Simulation summary

Q: What does RPBE//rev-vdW-DF2 give for the reaction AlHCl* → AlCl* + H* on Al/Cu-terminated θ-CuAl2(101)?
A: The activation energy from the adsorbed reactant is 0.27 eV.

Task: estimate the r2SCAN ΔSCF on r2SCAN+rVV10 geometries result for a C atom (in C2H5Al; bonded to 3 H and C) of reacted AlEt3 (split into C2H5Al (on Pt) and 2 × C2H5 (on Pt)) on bare Pt(111) slab (surface coverage 0.94 nm⁻²) (remark: not checked against measurements; other products may be lower).
Answer: initial-state part of the C 1s shift (relative to C bonded to 3 H and C in gaseous AlEt3, after adding the adsorbate-free surface's work function) 1.38 eV

Q: What does harmonic transition-state theory on r2SCAN+rVV10//rev-vdW-DF2 give for the reaction SiH2I2* → SiHI2* + H* on Co/Si-terminated CoSi(100) precovered with 3.2 Me-amd per nm² (1.56 nm² cell, Me-amd: N,N'-dimethylacetamidinate) (remark: the same calculation in rev-vdW-DF2 missed its lab check on clean surfaces' barriers; it may split as it lands; the layer has a lower arrangement that the search missed; the barrier may be too low, as DFT didn't follow the whole path; the slab's lower magnetic state isn't used)?
A: The base-10 logarithm of the forward reaction rate constant in s⁻¹ at 200 °C is 9.6, the base-10 logarithm of the forward reaction rate constant in s⁻¹ at 300 °C is 10.1 and the base-10 logarithm of the forward reaction rate constant in s⁻¹ at 400 °C is 10.4.

Q: What does DFT (PBEsol) give for Pd at the Σ5 (001) twist GB in fcc Rh (one solute per 0.72 nm² of boundary area) (remark: only its sign in r2SCAN was checked against measurements)?
A: The Rice-Wang ΔW_sep per solute, most favorable free-surface site on either side of the fracture (< 0 embrittling) is -0.25 eV.

Q: What does DFT (r2SCAN) give for cleavage along the (311) plane of elemental ruthenium (Fm-3m) (cleaved between atomic layers spaced 1.14 Å apart) (remark: r2SCAN probably overstates the clean faces' magnetism)?
A: The maximum local magnetic moment at a rigid opening of 2.6 Å is 0.67 μ_B, the maximum local magnetic moment at a rigid opening of 3.6 Å is 0.84 μ_B and the largest site magnetic moment with the two halves moved rigidly far apart is 0.87 μ_B.

Q: What does RPBE//r2SCAN+rVV10 give for the ligand transfer F* + GeCl4 → Cl* + GeFCl3, which hands Cl to a top Ga atom (originally bonded to 5 F) on fivefold site on the (01-12) surface of GaF3 (cell area 2.01 nm²) (remark: not checked against measurements)?
A: The pre-reaction adsorption energy, negative for a bound state is 0.42 eV and the energy of reaction from the isolated reactants to the adsorbed products, without desorption is 0.84 eV.

Task: estimate the rev-vdW-DF2//r2SCAN+rVV10 result for the removal of one surface atom as Co(g) on CoSi2(111) (Si/Co/Si trilayer termination) + 12.8 S/nm² (adsorbed on the bare surface) (cell area 1.10 nm²) (remark: not checked against measurements; a rebuilt layer, which a real surface needn't reach; an upper bound).
Answer: energy required for removal at the least strongly held site found, any ligands being taken from the surface 6.39 eV

Q: What does LAK ΔSCF on r2SCAN geometries give for a Ga atom (with a share of the trapped electrons; neighbours O at 1.86, 1.88 and 1.90 Å; nearest metal Ga at 2.43 Å; 4.04 Å from the defect) at interstitial H (charge -1; as a hydroxyl; nearest metals Ga at 2.5 Å, Ga at 2.5 Å, Ga at 2.6 Å, Ga at 3.0 Å and Ga at 3.1 Å) in amorphous Ga-Zn-O with Ga:Zn = 2:1 (remark: not checked against measurements; a learned potential made the glass; metals trap two of the electrons; includes a lasting rearrangement of the glass; without the cell's charged background, about 0.2 eV higher per unit of positive charge)?
A: The Ga 2p core-level binding energy shift relative to the Ga average in the defect-free film is -0.52 eV.

Task: estimate the DFT (r2SCAN) result for substitutional Fe on the Zr site (Fe(Zr)) in antiferroelectric lead(II) zirconate.
Answer: N_unpaired (q = +3) 3, N_unpaired (q = +1) 3, N_unpaired (q = 0) 4, N_unpaired (q = -1) 5, N_unpaired (q = -2) 4 and N_unpaired (q = -3) 3

Task: estimate the HSE06-D3(BJ) on r2SCAN+rVV10 geometries result for a bilayer of BiTeI (Te-Bi-I from the bottom) on BiTeI (I-Bi-Te from the bottom) in AcB CaB stacking (stacking sequence read from the bottom up, capital letters denote anions) (remark: not checked against measurements).
Answer: dipole potential step (upper vacuum relative to lower vacuum) -37.0 mV

Q: What does transition-state theory with Eckart tunneling on PBE0-D3(BJ)//ωB97X-D3(BJ) give for the gas-phase protolysis Pt(CH3)2(cod) + PH3 → Pt(CH3)(PH2)(cod) + CH4 (cod: 1,5-cyclooctadiene) (remark: the same calculation in ωB97M-V missed its lab check on rates)?
A: The log10 of the high-pressure-limit rate constant (cm³ molecule⁻¹ s⁻¹) at 100 °C is -27.3, the log10 of the high-pressure-limit rate constant (cm³ molecule⁻¹ s⁻¹) at 200 °C is -24.6, the log10 of the high-pressure-limit rate constant (cm³ molecule⁻¹ s⁻¹) at 300 °C is -22.8 and the log10 of the high-pressure-limit rate constant (cm³ molecule⁻¹ s⁻¹) at 400 °C is -21.5.

Task: estimate the RPBE on rescaled r2SCAN geometries result for B at an interstitial site (B(i)) in zirconium (P63/mmc) (most favorable site, B 6-fold coordinated to Zr, μ_B referenced to B2H6 consumed and H2 formed) (remark: the same calculation in r2SCAN missed its lab check on heats of solution).
Answer: solution energy without ZPE correction -0.44 eV and impurity solution energy after r2SCAN zero-point correction -0.77 eV

Q: What does rev-vdW-DF2 give for an ordered monolayer of the phosphonic acid C6H7O3P (R-PO(OH)2 → RPO3H* + ½ H2, R = phenyl) on adsorbate-free Cu(110) surface (molecular coverage 3.19 nm⁻², 2 per periodic cell) (remark: this kind of calculation missed its lab check; such changes were mostly too negative; a thicker slab binds a little more weakly)?
A: The work function change upon coating is -1.20 eV.

Task: estimate the HSE06 on r2SCAN geometries result for an O atom (bonded to 1 In, 1 Ga and 1 Zn; 3.24 Å from the defect) at an O vacancy holding one H (charge +1; as H on metal; the missing O was bonded to 1 In, 1 Ga and 1 Zn; nearest metals Ga at 1.9 Å, Zn at 1.9 Å, In at 2.2 Å, Ga at 3.5 Å and Ga at 3.5 Å) in a-InGaZnO4 obtained at a quenching rate of 3 K ps⁻¹ (remark: such values missed their lab check; a learned potential made the glass).
Answer: ¹⁷O quadrupole coupling C_Q (eQV_zz/h) 3.79 MHz

Task: estimate the DD-r2SCAN result for substitutional Sn on the P site (Sn(P)) in cubic gallium monophosphide (spin magnetic moments of 2 and 1 μB in charge states +1 and 0, respectively) (remark: the spin is unsure).
Answer: configuration coordinate displacement ΔQ for the +1/0 transition 1.87 amu^½ Å and largest atomic displacement between the +1 and 0 charge states 0.10 angstrom

Q: What does DFT (PBEsol) give for NaCl (Fm-3m) (in shear on (001) along [110], other stresses relaxed)?
A: The shear stress (true) at 1.4% applied shear strain is 0.17 GPa, the shear stress (true) at 3.5% applied shear strain is 0.42 GPa, the shear stress (true) at 7% applied shear strain is 0.82 GPa, the shear stress (true) at 10.5% applied shear strain is 1.20 GPa, the shear stress (true) at 14% applied shear strain is 1.55 GPa and the shear stress (true) at 17.5% applied shear strain is 1.84 GPa.

Q: What does ωB97M-V//r2SCAN+rVV10 give for the reaction O-H* + Sb(OEt)3 → O-Sb(OEt)2* + EtOH (first ligand exchange) on α-Al2O3(0001), hydroxylated, 15.3 bridging OH groups/nm² (surface supercell of 1.37 nm²) (remark: r2SCAN+rVV10 missed its lab check on barriers)?
A: The ΔE‡ (from the adsorbed state) is 0.81 eV, the relative energy of the transition state (zero = separated reactants) is -0.49 eV, the energy barrier of the reverse surface reaction, from adsorbed products is 0.05 eV and the overall activation energy, largest rise from any state to a later one, with desorption included is 0.81 eV.

Task: estimate the ωB97M-V/SMD//B3LYP-D4 result for acetic acid-induced In–O scission in In(OH)2(H2O)-OIn(OH)2(H2O) (a cluster mimicking In2O3) in aqueous medium (plus 3 explicit H2O, etchant conc. 1 M, route beginning with attachment of the incoming group to the metal) (remark: this method missed its lab check; includes the metal's uptake of water; the metal may hold too few waters; forms with a further bridge, which can be much lower, were left out).
Answer: ΔG of the product complex vs. separated reactants (25 °C) -63.8 kJ/mol

Task: estimate the DFT (r2SCAN) result for interstitial H in amorphous In-Sn-Zn oxide (In:Sn:Zn = 3:1:2) (145-atom sample no. 6, Fermi level at the conduction band minimum, against ½H2) (remark: a learned potential made the glass; not checked against measurements; includes a lasting rearrangement of the glass).
Answer: formation energy of the charge -1 defect at its most stable site as an OH group with two electrons trapped alongside 0.78 eV

Q: What does r2SCAN+rVV10 give for a lone hafnium adatom on monolayer WS2 (remark: the adatom is metastable, as it's lower once it enters or rearranges the surface; functionals disagree on its spin)?
A: The d_min(adatom–S) at the lowest-energy adsorption site is 2.44 angstrom, the height h at the preferred adsorption site, above the top atom of the clean surface is 1.65 angstrom, the Bader charge at the most stable site is 1.08 e and the magnitude of the adatom's Hirshfeld magnetic moment (spin only) at the lowest-energy site is 2.05 μ_B.

Q: What does LAK on r2SCAN geometries give for an In atom (with a share of the trapped electrons; neighbours O at 2.15, 2.23, 2.25 and 2.37 Å; nearest metal In at 3.02 Å; 3.83 Å from the defect) at interstitial H (charge -1; as a hydroxyl; nearest metals In at 2.6 Å, In at 2.8 Å, In at 2.8 Å, In at 2.8 Å and In at 3.2 Å) in amorphous In-Zn oxide (In:Zn = 2:1) (remark: such values missed their lab check, which had only other elements; a learned potential made the glass; it may ionize in a larger cell; metals trap two of the electrons, and in HSE06 such forms are almost never as stable as charge +1; includes a lasting rearrangement of the glass)?
A: The QCC C_Q for In-115 is -179 MHz and the electric field gradient asymmetry parameter is 0.62.

Q: What does LAK on r2SCAN geometries give for an In atom (bonded to 6 O; 3.73 Å from the defect) at interstitial H (charge +1; as a hydroxyl; nearest metals Ga at 2.4 Å, In at 2.5 Å, Zn at 2.6 Å, Zn at 2.7 Å and In at 3.2 Å) in a-InGaZnO (In:Ga:Zn = 2:1:3) (remark: such values missed their lab check, which had only other elements; a learned potential made the glass; includes a lasting rearrangement of the glass)?
A: The QCC C_Q for In-115 is 112 MHz.

Q: What does HSE06-D3(BJ)//r2SCAN+rVV10 with a ωB97M-V cluster correction give for the etch step (*N)2(*NH)Si(OH) + HF(g) + NH3(g) → (*N)2(*NH)SiF + H2O(g) + NH3(g) (HF replacing OH, with NH3 as the proton's relay) on β-Si3N4(0001) with OH and NH coverages of 6.0 and 6.0 nm⁻² (in-plane cell area of 1.50 nm²) (remark: not checked against measurements; a proton is already shared or passed in the adsorbed state; the surface is metastable, as it has a lower form)?
A: The ΔE_ads of the co-adsorbed reactant pair (negative if favorable) is -1.35 eV.

Q: What does DFT (r2SCAN) give for an O atom (bonded to 1 In, 1 Ga and 1 Zn; 3.77 Å from the defect) at an O vacancy with one H 3.6 Å away (charge -1; as H on metal; the missing O was bonded to 1 Ga and 3 Zn; the metals nearest to the vacant site are Zn at 1.2 Å, Ga at 1.6 Å, Zn at 2.4 Å, Ga at 3.0 Å and Ga at 3.5 Å) in a-InGaZnO (In:Ga:Zn = 1:3:2) (remark: not checked against measurements; a learned potential made the glass; metals trap two of the electrons, and in HSE06 such forms are almost never as stable as charge +1; without the cell's charged background, about 0.2 eV higher per unit of positive charge; with the core hole its sign may differ)?
A: The initial-state O 1s binding energy relative to the average for oxygen in the defect-free film is -0.20 eV and the initial-state chemical shift of the O 1s XPS binding energy from the same atom's defect-free value is 0.14 eV.

Task: estimate the r2SCAN+rVV10 result for Pca2_1 ZrO2:Sr with 3.12% Sr on the cation sublattice and 1.56% compensating plus 3.12% uncompensated V_O on the O sublattice (zero stress, one Zr31SrO61 special quasirandom structure (SQS)) (remark: not checked against measurements).
Answer: mean static dielectric constant at fixed strain 26.0, ⟨ε_∞⟩ 5.41, static k value along the long a-axis at fixed strain 21.9, strain-clamped static dielectric constant ε_bb 26.5 and ε_cc(0) at fixed strain, c being the polar axis 29.7

Task: estimate the r2SCAN + transition-state theory with a kT/h prefactor result for a Ge dangling bond (backed by three Si) near the interface of SiO2 on relaxed Si0.75Ge0.25(001) (0.5 Å into the Si0.75Ge0.25 from interface 2, total charge 0, reaction: Ge• + HF → Ge-F + H) (remark: one path at one site in one model; the released atom ends up bonded, not free; the products have a lower arrangement; not checked against measurements).
Answer: log10 k_r (s⁻¹, ZPE-corrected, T = 125 °C) -2.8 and log10 k_r (s⁻¹, ZPE-corrected, T = 400 °C) 3.8

Q: What does PW6B95-D3(BJ)//ωB97X-D3(BJ) give for the gas-phase conversion of In(CH3)I2 to InI3 via protonolysis by HI with release of CH4?
A: The reaction enthalpy ΔH_r (298 K) is -148.5 kJ/mol.

Task: estimate the r2SCAN+rVV10//rev-vdW-DF2 result for the reaction 3 Cu(P(CH3)3)Cp(g) + 4 Al(CH3)3(g) → Cu3Al(s) + 3 AlCp(g) + 3 P(CH3)3(g) + 12 CH3(g) (remark: this method missed its lab check, putting depositions too far uphill).
Answer: reaction energy without zero-point or thermal corrections 20.62 eV, reaction Gibbs energy at 200 °C with all gaseous species at partial pressures of 1 bar 12.58 eV, reaction Gibbs energy at 300 °C with all gaseous species at partial pressures of 1 bar 11.17 eV and reaction Gibbs energy at 400 °C with all gaseous species at partial pressures of 1 bar 9.78 eV

Q: What does r2SCAN on r2SCAN+rVV10 geometries give for an N atom (in H3N2; bonded to 2 H and N, and to Ga of the surface) of the adsorbed product of the step N2H4 → NHNH2* + H* (N2H4 dissociates at a bond to H) on bare GaAs(110) (coverage 0.74 per nm²) (remark: the product may have lower forms)?
A: The Bader atomic charge q(N) in the electronic ground state is -0.88 e, the atoms-in-molecules (AIM) charge on N with the core vacancy present and its charge counted is -1.04 e and the core-hole-induced increase in the adsorbate's Bader electron count (overestimates CT) is 0.41.

Q: What does HISS give for substitutional Rh on the Hf site (Rh(Hf)) in hafnium zirconate (Pc) (spin magnetic moments of 2 and 1 μB in charge states +1 and 0, respectively) (remark: this method missed its lab check)?
A: The (+/0) CTL above the VBM is 1.33 eV and the (+/0) CTL below the CBM is 5.17 eV.

Task: estimate the B3LYP-D4/C-PCM result for Si–O bond cleavage by aqueous HF2⁻ in the low-k organosilicate cluster model Si(CH3)(OH)2-OSiH3 (2 additional explicit water molecules, 1 M etchant, associative mechanism) (remark: this method missed its lab check).
Answer: rise in G at 25 °C evaluated between the same two points as the ωB97M-V barrier 65.6 kJ/mol

Q: What does DFT (r2SCAN) give for vacancy-assisted Ir migration in zirconium(IV) carbide (Fm-3m) (Zr-site substitutional–vacancy pair, vacancy also on the Zr site) (remark: this method missed its lab check; a lower path may be missing)?
A: The activation energy of diffusion at a fixed vacancy concentration is 3.24 eV.